Relaxed structures from a DFT study of the reaction AlI3* → AlI2* + I* on Al-terminated θ-CuAl2(001) precovered with 3.8 (Cp) per nm²

They can include metastable forms and reference structures, such as a clean host or a free molecule. Learned potentials proposed many of the starting structures, and made any amorphous part.

A slab (Al80C35Cu30H35), relaxed in rev-vdW-DF2 with the first 60 atoms held:
180
Lattice="13.5152 0 0 0 13.5152 0 0 0 27.5" pbc="T T F"
Al 2.275 0.068 6
Al 5.474 0.428 6
Al 13.447 2.275 6
Al 3.131 2.635 6
Al 7.681 2.771 6
Al 10.88 3.131 6
Al 5.338 4.978 6
Al 8.537 5.338 6
Al 13.087 5.474 6
Al 2.771 5.834 6
Al 10.744 7.681 6
Al 0.428 8.041 6
Al 4.978 8.177 6
Al 8.177 8.537 6
Al 2.635 10.384 6
Al 5.834 10.744 6
Al 10.384 10.88 6
Al 0.068 11.24 6
Al 8.041 13.087 6
Al 11.24 13.447 6
Cu 0 0 7.218
Cu 9.461 1.352 7.218
Cu 5.406 2.703 7.218
Cu 1.352 4.055 7.218
Cu 10.812 5.406 7.218
Cu 6.758 6.758 7.218
Cu 2.703 8.109 7.218
Cu 12.164 9.461 7.218
Cu 8.109 10.812 7.218
Cu 4.055 12.164 7.218
Al 3.987 0.924 8.435
Al 7.186 1.284 8.435
Al 11.736 1.419 8.435
Al 1.419 1.779 8.435
Al 9.393 3.627 8.435
Al 12.591 3.987 8.435
Al 3.627 4.122 8.435
Al 6.826 4.482 8.435
Al 1.284 6.33 8.435
Al 4.482 6.69 8.435
Al 9.033 6.826 8.435
Al 12.232 7.186 8.435
Al 6.69 9.033 8.435
Al 9.889 9.393 8.435
Al 0.924 9.529 8.435
Al 4.122 9.889 8.435
Al 12.096 11.736 8.435
Al 1.779 12.096 8.435
Al 6.33 12.232 8.435
Al 9.529 12.591 8.435
Cu 0 0 9.653
Cu 9.461 1.352 9.653
Cu 5.406 2.703 9.653
Cu 1.352 4.055 9.653
Cu 10.812 5.406 9.653
Cu 6.758 6.758 9.653
Cu 2.703 8.109 9.653
Cu 12.164 9.461 9.653
Cu 8.109 10.812 9.653
Cu 4.055 12.164 9.653
Al 5.486 0.416 10.812
Al 13.459 2.256 10.81
Al 3.103 2.555 10.837
Al 7.674 2.773 10.845
Al 10.908 3.11 10.801
Al 13.089 5.463 10.81
Al 10.711 7.686 10.83
Al 0.439 7.988 10.83
Al 5.042 8.249 10.849
Al 8.181 8.551 10.798
Al 2.642 10.4 10.786
Al 0.089 11.231 10.786
Al 8.013 13.096 10.834
Al 5.396 4.952 10.912
Al 8.553 5.346 10.898
Al 2.774 5.809 10.932
Al 5.868 10.78 10.931
Al 10.391 10.868 10.903
Al 11.226 13.417 10.911
Al 2.239 0.041 10.953
Cu 9.468 1.359 12.016
Cu 1.342 4.08 12.141
Cu 10.765 5.4 12.128
Cu 6.882 6.766 12.117
Cu 2.753 8.086 12.136
Cu 12.191 9.42 12.086
Cu 4.05 12.179 12.068
Cu 5.421 2.659 12.159
Cu 8.156 10.802 12.179
Cu 13.468 13.467 12.198
Al 12.509 3.887 13.012
Al 4.563 6.632 12.98
Al 12.308 7.099 13.029
Al 1.048 9.65 12.974
Al 9.39 3.545 13.136
Al 4.072 9.947 13.147
Al 3.547 3.877 13.185
Al 4.154 0.826 13.258
Al 7.262 1.368 13.32
Al 6.85 4.459 13.254
Al 10.046 9.383 13.308
Al 12.507 11.486 13.347
Al 6.285 12.198 13.306
Al 9.185 12.757 13.289
Al 11.6 1.304 13.366
Al 0.858 1.949 13.388
Al 1.355 6.372 13.434
Al 7.321 8.81 13.418
Al 1.858 12.176 13.405
Al 9.171 6.738 13.575
C 4.653 5.622 14.769
C 5.086 10.07 14.917
C 3.049 0.768 14.987
C 9.398 0.121 15.129
C 3.73 4.463 15.136
C 6.03 5.097 15.126
C 10.699 0.963 15.211
C 8.242 1.154 15.223
C 1.835 1.718 15.167
H 8.718 5.107 15.232
H 0.614 7.616 15.203
C 6.265 9.101 15.165
C 5.727 11.452 15.182
C 2.402 12.9 15.257
H 2.705 4.723 15.424
H 11.384 5.28 15.373
H 6.771 5.86 15.373
H 4.381 6.491 15.415
C 10.616 10.543 15.401
H 9.641 11.026 15.374
C 11.91 11.236 15.376
H 2.078 2.741 15.475
C 1.318 6.822 15.507
H 5.964 8.097 15.5
H 5.034 12.225 15.542
C 10.26 2.305 15.611
C 8.893 2.413 15.604
C 9.249 6.01 15.581
H 3.093 12.132 15.637
H 4.315 9.889 15.702
H 11.987 12.282 15.683
H 3.781 0.98 15.802
C 10.836 9.229 15.829
H 11.486 0.558 15.867
H 7.401 0.856 15.87
H 10.93 3.107 15.925
C 12.869 10.259 15.864
H 8.36 3.296 15.95
H 13.396 5.112 15.966
C 10.638 5.767 15.999
H 10.064 8.484 16.012
H 0.414 10.446 16.02
H 9.34 12.921 15.966
C 0.938 1 16.099
C 4.488 3.641 16.065
C 5.801 4.015 16.077
H 3.008 8.205 16.113
C 12.223 9.056 16.093
C 7.163 9.843 16.081
C 6.862 11.167 16.076
C 1.265 13.2 16.155
C 0.741 5.705 16.273
C 2.419 7.315 16.338
H 12.671 8.14 16.467
H 0.105 1.476 16.621
H 7.99 9.381 16.622
H 7.404 11.936 16.631
H 4.059 2.839 16.666
H 6.567 3.556 16.701
C 8.629 6.656 16.749
H 7.582 6.94 16.838
H 0.75 12.454 16.76
C 10.824 6.257 17.268
C 1.498 5.511 17.404
C 2.527 6.52 17.454
C 9.576 6.804 17.734
H 11.76 6.247 17.827
H 1.357 4.719 18.14
H 3.268 6.623 18.246
H 9.416 7.268 18.707
